1. Ba4As2HBr [#166], (0001)-plane biaxial strain: +3%: r²SCAN+D4 lowest optical-branch frequency at the BZ center (negative for an imaginary mode) 38.80 cm-1, average high-frequency dielectric constant 5.900, directionally averaged long-wavelength refractive index 2.429
2. Ti3Si [I4/mmm], on the lattice of Ti3Ge: PBEsol lowest optical-branch frequency at the BZ center (negative for an imaginary mode) 173.5 cm-1, phonon contribution to the basal-plane electrical resistivity at 300 K 45.53 uOhm cm, phonon-induced electrical resistivity in the c direction at 300 K 64.85 uOhm cm, electron-phonon coupling strength λ 0.537, mean free path l_e of conduction electrons at 300 K 2.731 nm
3. BeCdZn2S4 [#8]: PBEsol lowest optical-branch frequency at the BZ center (negative for an imaginary mode) 57.23 cm-1, average high-frequency dielectric constant 6.007, directionally averaged long-wavelength refractive index 2.451
4. TiPtSi [P63mc]: PET-MAD-S 1.6 (machine-learned potential) lowest optical-branch frequency at the BZ center (negative for an imaginary mode) 99.76 cm-1